DFT results

1. gas-phase dissociative ionization e⁻ + Co(CO)(NO)(NCMe) → Co(CO)(NCMe) + NO⁺ + 2 e⁻, NCMe: acetonitrile: B2GP-PLYP-D3(BJ)//ωB97X-D3(BJ) (remark: not checked against measurements; the double hybrid and the other functionals disagree; spin-contaminated) thermodynamic threshold (T = 0 K) 10.05 eV
2. CuO on Cu(111): RPBE//rev-vdW-DF2 (remark: the same calculation in rev-vdW-DF2 missed its lab check on binding energies) ΔG_ads (harmonic approximation, 200 °C, 10 Pa) -1.87 eV, ΔG_ads (harmonic approximation, 300 °C, 10 Pa) -1.62 eV, ΔG_ads (harmonic approximation, 400 °C, 10 Pa) -1.37 eV
3. gas-phase dissociative ionization e⁻ + SiCpMe2 → SiCpMe + CH3⁺ + 2 e⁻: CCSD(T)//ωB97X-D3(BJ) (remark: not checked against measurements) thermodynamic threshold (T = 0 K) 11.95 eV
4. amorphous Al2O3 with 7.2 OH/nm², reaction O-[C3H9Si]* + Mo(NMe2)4 → O-Mo(NMe2)3* + [C3H9Si]NMe2 (Mo(NMe2)4 = tetrakis(dimethylamido)molybdenum) at a full inhibitor layer of (dimethylamino)trimethylsilane (bound by SiMe3(NMe2) + H* → SiC3H9* + C2H7N; 2.7 per nm²), surface cell area 1.11 nm², p = 10 Pa: transition-state theory on rev-vdW-DF2//r2SCAN+rVV10 (remark: not checked against measurements; one patch of a glass that a learned potential made; the slab has a lower form; with estimated vibrations) Arrhenius activation energy of the reaction from the adsorbed state at 250 °C 2.41 eV, log10(k/s⁻¹) from the adsorbed state at 250 °C -13.8, log10 of the reverse rate constant in s⁻¹ at 250 °C 10.2, base-10 logarithm of the reactive sticking coefficient, 250 °C -27.7
5. ZrSiO4 (zirconium silicate) in I4_1/amd, La substituting for Si, Δμ_i = 0 for all elements, relative to the elemental phases: r2SCAN with HSE06 band edges (remark: not converged with the cell's size; not checked against measurements) defect formation enthalpy with the Fermi energy at midgap 4.39 eV, preferred defect charge q with the electron chemical potential at mid-gap -1 e
6. monoclinic (P21/c) Hf0.5Zr0.5O2 with Yb on 12.5% of the cation sites and compensating vacancies on 3.12% of the O sites, stress-free, one quasi-random Hf14Zr14Yb4O62 cell: r2SCAN+rVV10 (remark: not checked against measurements) Hill bulk modulus, B_H 195 GPa, Hill shear modulus, G_H 89 GPa
7. Si DB with N_2O backbonding near the Si4O5N2/Si(001) interface, 1.9 Å into the amorphous Si4O5N2 from interface 1, total charge 0, reaction: Si-H + HCl → Si-Cl + H2: r²SCAN (remark: one path at one site in one model; not checked against measurements) energy of the initial state with respect to a lone neutral passivated site and a free HCl molecule -0.15 eV, transition state (TS) energy with the non-interacting neutral passivated defect and HCl gas molecule as the reference 1.64 eV, E_FS relative to isolated neutral passivated site + HCl(g) -0.44 eV, reaction energy from isolated reactants to isolated products -0.43 eV
8. clean GaAs(110), reaction Te (adatom) + As (top layer) → Te (top layer) + As (adatom) (an adatom's exchange into the top layer), 1.35 nm² cell: transition-state theory on RPBE//r2SCAN+rVV10 (remark: not checked against measurements; a spin crossing wasn't calculated; its electronic state is in doubt) log10 of k in 1/s for the activated step at a temperature of 400 °C 5.5, log10 of k in 1/s for the activated step at a temperature of 550 °C 6.8, log10 of k in 1/s for the activated step at a temperature of 700 °C 7.7
9. amorphous multicomponent oxide with In, Ga and Zn cations in a mole ratio of 3:1:2, O atom (bonded to 2 In and 1 Ga; 2.89 Å from the defect) at an O vacancy (charge +2; the missing O was bonded to 3 In and 1 Ga; nearest metals Ga at 2.2 Å, In at 2.3 Å, In at 2.4 Å, In at 2.5 Å and Zn at 3.2 Å): LAK on r2SCAN geometries (remark: such values missed their lab check; a learned potential made the glass) C_Q(¹⁷O) 3.52 MHz
10. the reaction Ru(acac)3(g) → Ru(s) + 15/4 C2H4(g) + 6 CO(g) + 3/2 CH4(g), acac: acetylacetonate: optB88-vdW//rev-vdW-DF2 (remark: this method missed its lab check, putting depositions too far uphill) reaction energy from total electronic energies 8.06 eV, ΔG_rxn (200 °C, each gas at 1 bar) -0.50 eV, ΔG_rxn (300 °C, each gas at 1 bar) -2.11 eV, ΔG_rxn (400 °C, each gas at 1 bar) -3.69 eV
11. Au1 In1 Lu1 in P-62m, r2SCAN lattice parameters and atomic positions: r2SCAN + spin-orbit coupling + Boltzmann transport with a constant mean free path (remark: the same calculation in r2SCAN missed its lab check; so anisotropic that a polycrystal's value can lie far from the mean) ordinary R_H at 295 K (H ∥ a, low-field limit, negative if electron-like) 2.67 ×10⁻¹⁰ m³/C, low-field ordinary Hall coefficient R_H at 295 K for B ∥ c 58.1 ×10⁻¹⁰ m³/C, orientationally averaged weak-field ordinary Hall coefficient at 295 K 21.1 ×10⁻¹⁰ m³/C
12. amorphous multicomponent oxide with In, Ga and Zn cations in a mole ratio of 2:1:2, O atom (bonded to 1 In and 2 Ga; 2.93 Å from the defect) at an O vacancy holding two H (charge +2; as one H on metal and a hydroxyl; the missing O was bonded to 2 In and 2 Zn; nearest metals In at 2.2 Å, In at 2.6 Å, Zn at 2.7 Å, Zn at 3.0 Å and In at 3.8 Å): LAK on r2SCAN geometries (remark: such values missed their lab check; a learned potential made the glass; the structure isn't a minimum in HSE06) C_Q(¹⁷O) 2.89 MHz
13. SrSnO3 (perovskite), (110)-oriented film under -2% biaxial strain, Pnma phase, pseudocubic axes with a ≤ b: PBEsol on r2SCAN+rVV10 geometries (remark: not checked against measurements) average a-axis dynamical effective charge of oxygen -2.27 e, average Born effective charge of O along the b axis -2.27 e, mean Born effective charge Z*_cc of O -2.24 e
14. amorphous In-Zn oxide (In:Zn = 5:1), O atom (bonded to 4 In; 3.10 Å from the defect) at interstitial H (charge +1; as a hydroxyl; nearest metals Zn at 2.2 Å, In at 2.5 Å, In at 2.5 Å, Zn at 2.7 Å and In at 2.8 Å): HSE06 on r2SCAN geometries (remark: such values missed their lab check; a learned potential made the glass) C_Q(¹⁷O) 1.90 MHz
15. butanal adsorbed on TiN(111), with a full layer of O in the places of the next N, intact molecule, surface coverage 1.08 nm^-2: vdW-DF2 (remark: an idealized termination; a bond of the surface opens) min. d(O–Ti), adsorbate O to surface Ti 1.98 Å
16. rebonded SB step model of otherwise clean Si(001)-(2 × 1), reaction CH3* + H* → CH4(g) (recombinative desorption) at the two atoms of the upper terrace's last dimer (Si-CH3 and Ge-H), 4.73 nm² slab cell: transition-state theory on rev-vdW-DF2//r2SCAN+rVV10 (remark: r2SCAN+rVV10 missed its lab check on barriers; a structure isn't fully relaxed; the steps were kept buckled, though a level form with spins is lower in some methods) log10 of k in 1/s for the activated step at a temperature of 400 °C -3.1, log10 of k in 1/s for the activated step at a temperature of 600 °C 0.7, log10 of k in 1/s for the activated step at a temperature of 800 °C 3.1, log10 of k in 1/s for the activated step at a temperature of 1000 °C 4.8